Simulation summary

formula, space group, functional, result
AcLaK2O4, P2/m, r²SCAN, r2SCAN-calculated gap in the absence of spin-orbit effects 3.93 eV
C18H19N, C2, r2SCAN+rVV10, me* (12° from c*) 8.1 m0; electron effective mass along b 8.4 m0; electron m* at 12° relative to the a axis 49 m0
C12H30I4N2, C2/m, r2SCAN+rVV10 shifted to the HSE06 gap, long-wavelength refractive index 1.94; clamped-ion dielectric permittivity ε(∞) 3.77; n at 589 nm 2.23; birefringence in the long-wavelength limit 0.719; Δn(589 nm) 1.333; direct absorption onset at α = 1 μm⁻¹ 2.81 eV
InY2CaN, P4/mmm, r²SCAN, occupation n_2p per N atom 4.4; occupied N 2p band center relative to the Fermi level -3.23 eV
Sn4Cu3CaO12, Im-3, r²SCAN, Vzz at the Ca nucleus 0.00 ×10²¹ V/m²; Vzz at the Cu nucleus -7.11 ×10²¹ V/m²; quadrupole asymmetry parameter for copper 0.29; Cu NQCC (absolute value) 37.8 MHz; highest Cu NQR frequency 19.2 MHz; Vzz at the Sn nucleus -1.14 ×10²¹ V/m²
TlHSO4, P2_1/m, r²SCAN, E(VB) − E(VB−1) 0.00 eV
Zn2AgPd9, P4/mmm, r²SCAN, Vzz at the Ag nucleus 0.55 ×10²¹ V/m²; quadrupole asymmetry parameter for silver 0.00; Vzz at the Zn nucleus -0.33 ×10²¹ V/m²; quadrupole asymmetry parameter for zinc 0.00; Zn NQCC (absolute value) 0.981 MHz; highest Zn NQR frequency 0.294 MHz
Zn6Au5Rh, Immm, r²SCAN, avg. Bader vol. (Rh) 17.4 Å³; avg. Bader vol. (Au) 19.6 Å³; avg. Bader vol. (Zn) 11.1 Å³